PBEsol gives a 2D slab of CrOCl an electron affinity of 4.90 eV.
r2SCAN+rVV10 predicts that a 2D slab of monoclinic TaHfS₂Se₂ [P2/m] (1 layer) has a DOS within ~0.2 eV of E_F of 0.355 states/eV per atom.
LDA gives a neutral Sb antisite on the I site in trigonal MnKSbI₆ [P312] (27-atom cell) (remark: doubtful: the run may have ended in a false, metastable or unconverged electronic or spin state) a net spin magnetisation per cell of 15 Bohr magnetons.
PBEsol gives tetragonal PdMoTi [P4/nmm] a DOS within ~0.4 eV of E_F of 0.670 states/eV per atom.
MACE-MPA-0 (machine-learned potential) gives tetragonal PdPt₂Ti₂ [P4/mbm] (remark: without LO-TO splitting) a highest phonon wavenumber at q = 0 (without LO–TO splitting) of 298 1/cm.
PBEsol gives the (101) surface of Fe4Rh5Cu [P4/mmm] (5.8 Å film) a DOS within ~0.2 eV of E_F of 1.199 states/eV per atom, a spin polarization around the Fermi energy of -11.54 % and a max. atomic spin moment m_s of 3.249 Bohr magnetons.
PET-OMat-S (machine-learned potential) predicts that monoclinic NiPt₂Fe₃(100) surface [C2/m] (6.4 Å film) has a surface energy per unit area of 1.50 J m⁻².
r²SCAN gives rhombohedral In₃YTe₄ [R3̄m] a lattice parameter a of 4.399 angstrom and a unit cell dimension c of 46.50 angstrom.